First-principles data

Within ωB97M-V//ωB97X-D3(BJ), the gas-phase dissociation Co(acac)⁺ → Co⁺ + acac (acac: acetylacetonato) (remark: not checked against measurements) is found to have an E_diss at 0 K of 4.56 eV. the dissociation of TaH₂F₃⁻ into TaHF₃⁻ and H in the gas phase was studied in ωB97M-V//ωB97X-D3(BJ) (remark: not checked against measurements), where its E_diss at 0 K equals 2.91 eV. the gas-phase dissociation RuCl2Br2⁻ → RuClBr2 + Cl⁻ was studied in ωB97M-V//ωB97X-D3(BJ) (remark: not checked against measurements), where its E_diss at 0 K equals 2.98 eV. the gas-phase dissociation LuCl2⁻ → LuCl + Cl⁻ was studied in ωB97M-V//ωB97X-D3(BJ) (remark: not checked against measurements), where its E_diss at 0 K equals 2.58 eV. the gas-phase dissociation Si(OMe)⁻ → Si + OCH3⁻ was studied in ωB97M-V//ωB97X-D3(BJ) (remark: not checked against measurements), where its E_diss at 0 K equals 3.44 eV. the gas-phase dissociation CuH(dmap)⁺ (rearranged) → CuH⁺ + dmap (dmap: 1-dimethylamino-2-propoxo) was studied in ωB97M-V//ωB97X-D3(BJ) (remark: not checked against measurements), where its E_diss at 0 K equals 6.86 eV. the gas-phase dissociation GeH2FCl⁻ → GeHFCl + H⁻ was studied in ωB97M-V//ωB97X-D3(BJ) (remark: not checked against measurements), where its E_diss at 0 K equals 3.31 eV. Within ωB97M-V//ωB97X-D3(BJ), the gas-phase dissociation GeCl2(NCMe)⁻ (in loosely held pieces) → GeCl2⁻ + MeCN (NCMe: acetonitrile) (remark: not checked against measurements) is found to have an E_diss at 0 K of 0.53 eV. Within ωB97M-V//ωB97X-D3(BJ), the gas-phase dissociation ZrCl3(NHtBu)⁺ → ZrCl2(NHtBu) + Cl⁺ (remark: not checked against measurements) is found to have an E_diss at 0 K of 9.23 eV. Within ωB97M-V//ωB97X-D3(BJ), CFBr₂⁻(g) → CFBr(g) + Br⁻(g) (remark: not checked against measurements) is found to have an E_diss at 0 K of 0.91 eV. Within ωB97M-V//ωB97X-D3(BJ), SnCl₄(PH₃)⁻(g) → SnCl₃(PH₃)(g) + Cl⁻(g) (remark: not checked against measurements) is found to have an E_diss at 0 K of 2.35 eV. the gas-phase dissociation MoCp(CO)⁻ → MoCp⁻ + CO was studied in ωB97M-V//ωB97X-D3(BJ) (remark: not checked against measurements; a ground state's spin is unsure), where its E_diss at 0 K equals 1.86 eV. the gas-phase reaction GeCl₃(NiPr₂)⁻ → GeCl₃⁻ + NiPr₂ was studied in ωB97M-V//ωB97X-D3(BJ) (remark: not checked against measurements), where its E_diss at 0 K equals 0.50 eV. Within ωB97M-V//ωB97X-D3(BJ), the gas-phase dissociation AlMe(SiMe3)⁺ → Al(SiMe3)⁺ + CH3 (remark: not checked against measurements) is found to have an E_diss at 0 K of 3.09 eV. Within ωB97M-V//ωB97X-D3(BJ), the gas-phase dissociation GeO(OH)2⁺ → Ge(OH)2 + O⁺ (remark: not checked against measurements) is found to have an E_diss at 0 K of 6.96 eV. Within ωB97M-V//ωB97X-D3(BJ), the gas-phase dissociation IrCp(C2H4)(CO)⁺ → IrCp(C2H4) + CO⁺ (remark: not checked against measurements) is found to have an E_diss at 0 K of 9.55 eV. the gas-phase dissociation Ru(acac)(cod)⁻ → Ru(acac)⁻ + cod (acac: acetylacetonato, cod: 1,5-cyclooctadiene) was studied in ωB97M-V//ωB97X-D3(BJ) (remark: not checked against measurements), where its E_diss at 0 K equals 4.22 eV. Within ωB97M-V//ωB97X-D3(BJ), the gas-phase dissociation Zr(allyl)Cl3⁺ → ZrCl3⁺ + allyl (remark: not checked against measurements) is found to have an E_diss at 0 K of 2.14 eV. Within ωB97M-V//ωB97X-D3(BJ), the gas-phase dissociation Zr(SiH3)(OMe)3⁺ → Zr(OMe)3 + SiH3⁺ (remark: not checked against measurements) is found to have an E_diss at 0 K of 2.89 eV. Within ωB97M-V//ωB97X-D3(BJ), the gas-phase dissociation HfF4(SMe2)⁺ (in loosely held pieces) → HfF4⁺ + Me2S (remark: not checked against measurements) is found to have an E_diss at 0 K of 5.73 eV. the gas-phase dissociation GaMe(OH)⁺ → GaMe⁺ + OH was studied in ωB97M-V//ωB97X-D3(BJ) (remark: not checked against measurements), where its E_diss at 0 K equals 3.96 eV. Within ωB97M-V//ωB97X-D3(BJ), gas-phase elimination of atomic chlorine from HfHCl₃⁺ yielding HfHCl₂⁺ (remark: not checked against measurements) is found to have an E_diss at 0 K of 2.25 eV. gas-phase elimination of atomic chlorine from BiOCl⁺ yielding BiO⁺ was studied in ωB97M-V//ωB97X-D3(BJ) (remark: not checked against measurements), where its E_diss at 0 K equals 1.61 eV. Within ωB97M-V//ωB97X-D3(BJ), the gas-phase dissociation SbCl2(OMe)⁺ → SbCl2 + OCH3⁺ (rearranged) (remark: not checked against measurements) is found to have an E_diss at 0 K of 0.40 eV.